DFT results

titanite-type CaGe₂O₅ (C2/c) by DFT (r2SCAN) → ⟨ε_∞⟩ 3.536, direction-averaged n(0) 1.880
Li₂Be₂PSb (P4mm) by DFT (PBEsol) (remark: doubtful) → ⟨ε_∞⟩ 10.17, direction-averaged lattice contribution to the thermal conductivity at 300 K 5.113 W/m·K, c-axis κ_lat at 300 K 3.292 W/m·K, isotropic average of the lattice thermal conductivity tensor at 300 K in the absence of isotopic disorder 5.132 W/m·K, direction-averaged n(0) 3.189
Cu₂ZnSiS₂Se₂ (Fmm2) by DFT (PBEsol) (remark: doubtful) → ⟨ε_∞⟩ 8.872, direction-averaged n(0) 2.978
Ga2SiSe (I-42d) by r²SCAN+D3(BJ) → ⟨ε_∞⟩ 10.97, direction-averaged n(0) 3.312